Within DFT-r2SCAN, TiPd6Al [P4/mmm] is found to have a ρλ along the worst axis of 23.9 ×10⁻¹⁶ Ω m².

BaCaAsI [R3m] was studied in r²SCAN+rVV10, where its V_zz at the Ba nucleus equals 0.95 ×10²¹ V/m², its asymmetry parameter of the electric field gradient at Ba equals 0.00, its magnitude of the Ba quadrupole coupling constant equals 5.44 MHz, its max. NQR freq. (Ba) equals 2.72 MHz, its V_zz at the Ca nucleus equals 2.03 ×10²¹ V/m² and its asymmetry parameter of the electric field gradient at Ca equals 0.00.

Within DFT-r2SCAN, Ta2Pd [Fmmm] is found to have an imaginary dielectric function ε_2 (interband only) at 3 eV of 16 and an imaginary dielectric function ε_2 (interband only) at 5 eV of 14.

Within r²SCAN+U, BaEr2CoO5 [Immm] is found to have an energy offset ΔE to the next same-spin valence band of 0.16 eV.

Li5MoBr8 [Cmmm] was studied in r²SCAN+U, where its θ_CW equals -1.5 K.

Y2Zn2Al3 [Cmcm] was studied in DFT-r2SCAN, where its average imaginary part of the interband relative permittivity (800–2500 nm) equals 32.

Within DFT-r2SCAN, AlB2-type TaB2 [P6/mmm] is found to have a L* value of 86, a CIE 1976 a* coordinate of 1, a CIE b* of 0.00 and a colour coordinate C* (CIELAB) of 1.

MgB2S4 [P2_1/c] was studied in DFT-r2SCAN, where its hull distance equals 61 meV atom⁻¹, its cohesive energy per atom equals 4.48 eV/atom and its ρ_calc equals 2.32 g/cm³.